Calculated properties

compound & symmetry & functional & total magnetic moment per atom [μ_B/atom] \\
\hline
L12 CrNi$_{3}$ & Pm-3m & r²SCAN & 0.55 \\